We ran r2SCAN+rVV10 on Hg₃ZrS₂Cl₆ (P2₁/c) and found that its cv at 298 K is 0.289 J/(g K). When NpO₂(IO₃) (Pna2₁) is calculated with HSE06, the electronic dielectric constant is 3.53, the refractive index n is 1.88, the refractive index anisotropy (Δn) is 0.101, the R (below Eg) is 0.093 and the electronic polarizability αe is 12.8 Å³ per formula unit. We ran r²SCAN on InAlN₂ (I4̄2d) (evaluated at temperature T = 600 K) and found that its upper cut-off frequency enclosing 50% of the integrated spectral thermal conductivity κ(ω) for 100 nm grains is 96 cm-1 and its upper cut-off frequency enclosing 90% of the integrated spectral thermal conductivity κ(ω) for 100 nm grains is 319 cm-1. We ran r²SCAN on the XPS Sn 3d signal of ZrSnO₃ (R3̄) (reference: white tin, in space group 141) and found that its binding energy relative to the valence band maximum is 485.81 eV, its BE shift is 0.91 eV, its initial-state BE shift is -0.84 eV and its final-state screening contribution to the chemical shift is 1.75 eV.